Within r²SCAN on HSE06 geometries, a Ca–Zn defect pair (Ca_Al–Zn_Al) in wurtzite aluminum nitride (P6₃mc) (charge 0, spin 1, about C1 symmetry, nucleus: Ca with 5 N at 2.17 to 2.82 Å, part of the defect, 2.23 Å from the atom with the most spin) (remark: the isotropic part lacks core polarization) is found to have an isotropic ⁴³Ca hyperfine coupling a of -9.08 MHz and an anisotropic ⁴³Ca hyperfine constant b (A∥ = a + 2b) of -3.39 MHz.

A Ca–La defect pair (Ca_Al–La_Al) in α-alumina (charge 0, spin 1/2, about C1 symmetry, nucleus: Ca with 6 O at 2.03 to 2.47 Å, part of the defect, 2.47 Å from the atom with the most spin) was studied in HSE (remark: the isotropic part lacks core polarization), where its isotropic ⁴³Ca hyperfine coupling a equals 4.12 MHz and its anisotropic ⁴³Ca hyperfine constant b (A∥ = a + 2b) equals -0.22 MHz.

A Ca–Si defect pair (Ca_Ga–Si_Ga) in β-gallium oxide (C2/m) (charge +1, spin 1/2, on the Ga site with 4 O at a mean 1.84 Å and the Ga site with 6 O at a mean 2.00 Å, about C1 symmetry, nucleus: Ca with 6 O at 2.18 to 2.32 Å, part of the defect, 2.32 Å from the atom with the most spin) was studied in DD-PBE0 on HSE06 geometries (remark: the isotropic part lacks core polarization), where its isotropic ⁴³Ca hyperfine coupling a equals 2.44 MHz and its anisotropic ⁴³Ca hyperfine constant b (A∥ = a + 2b) equals -0.28 MHz.

Al on Ga's site next to Ca on Ga's site in wurtzite GaN (P63mc) (charge 0, spin 1/2, about C1 symmetry, nucleus: Ca with 4 N at 2.20 to 2.26 Å, part of the defect, 2.26 Å from the atom with the most spin) was studied in PBEsol on HSE06 geometries (remark: the isotropic part lacks core polarization), where its isotropic ⁴³Ca hyperfine coupling a equals 4.33 MHz and its anisotropic ⁴³Ca hyperfine constant b (A∥ = a + 2b) equals -4.63 MHz.